Formula & Theory & Remark & Result \\
\hline
single Mo adatom on a single pseudomorphic layer of Ru on Rh(111) & transition-state theory on PBEsol & not checked against measurements; the added element's arrangement is assumed & single-path hopping rate in the most favorable direction at 25 °C 8100 s⁻¹; single-path hopping rate in the most favorable direction at 100 °C 420000 s⁻¹; single-path hopping rate in the most favorable direction at 250 °C 3.7e+07 s⁻¹; single-path hopping rate in the most favorable direction at 400 °C 4.5e+08 s⁻¹ \\
isolated Ir adatom on Mo(110) under 3% biaxial compressive strain & transition-state theory on r²SCAN+rVV10 & not checked against measurements & single-path hopping rate in the most favorable direction at 25 °C 0.010 s⁻¹; single-path hopping rate in the most favorable direction at 100 °C 7.2 s⁻¹; single-path hopping rate in the most favorable direction at 250 °C 13000 s⁻¹; single-path hopping rate in the most favorable direction at 400 °C 790000 s⁻¹ \\
one Cu adatom on Cu(111) with substitutional Au at x = 0.25 in the first atomic layer & transition-state theory on r²SCAN+rVV10 & not checked against measurements; the added element's arrangement is assumed & single-path hopping rate in the most favorable direction at 25 °C 2.9e+07 s⁻¹; single-path hopping rate in the most favorable direction at 100 °C 2.7e+08 s⁻¹; single-path hopping rate in the most favorable direction at 250 °C 3.4e+09 s⁻¹; single-path hopping rate in the most favorable direction at 400 °C 1.4e+10 s⁻¹ \\
single Pd atom adsorbed on a two-monolayer pseudomorphic Pd film on Ru(0001) & transition-state theory on r²SCAN+rVV10 & not checked against measurements; the added element's arrangement is assumed & single-path hopping rate in the most favorable direction at 25 °C 2.3e+10 s⁻¹; single-path hopping rate in the most favorable direction at 100 °C 5.5e+10 s⁻¹ \\
single Ru adatom on the W(110) surface whose outermost layer is one-quarter Mo & transition-state theory on PBEsol with r²SCAN+rVV10's prefactor & not checked against measurements; the added element's arrangement is assumed & single-path hopping rate in the most favorable direction at 25 °C 7.2e-05 s⁻¹; single-path hopping rate in the most favorable direction at 100 °C 0.15 s⁻¹; single-path hopping rate in the most favorable direction at 250 °C 860 s⁻¹; single-path hopping rate in the most favorable direction at 400 °C 110000 s⁻¹ \\
single Ru adatom on the Co(0001) surface whose outermost layer is one-quarter Pt & transition-state theory on RPBE & not checked against measurements; the added element's arrangement is assumed & single-path hopping rate in the most favorable direction at 25 °C 85 s⁻¹; single-path hopping rate in the most favorable direction at 100 °C 10000 s⁻¹; single-path hopping rate in the most favorable direction at 250 °C 2.4e+06 s⁻¹; single-path hopping rate in the most favorable direction at 400 °C 4.8e+07 s⁻¹ \\
a single Ag adatom on Ir(111) & transition-state theory on RPBE with r²SCAN+rVV10's prefactor & the same calculation in r2SCAN+rVV10 missed its lab check on barriers; only a scale, as the barrier is under 3 kT & single-path hopping rate in the most favorable direction at 100 °C 9.2e+10 s⁻¹; single-path hopping rate in the most favorable direction at 250 °C 2e+11 s⁻¹; single-path hopping rate in the most favorable direction at 400 °C 3.1e+11 s⁻¹ \\
a single Ir adatom on Ta(110) & transition-state theory on r²SCAN+rVV10 & this method missed its lab check on barriers & single-path hopping rate in the most favorable direction at 25 °C 0.050 s⁻¹; single-path hopping rate in the most favorable direction at 100 °C 24 s⁻¹; single-path hopping rate in the most favorable direction at 250 °C 28000 s⁻¹; single-path hopping rate in the most favorable direction at 400 °C 1.4e+06 s⁻¹ \\
a single Mo adatom on bare MgO(100) & transition-state theory on r²SCAN+rVV10 & this method missed its lab check on barriers & single-path hopping rate in the most favorable direction at 25 °C 2.4e+09 s⁻¹; single-path hopping rate in the most favorable direction at 100 °C 7.8e+09 s⁻¹; single-path hopping rate in the most favorable direction at 250 °C 3e+10 s⁻¹ \\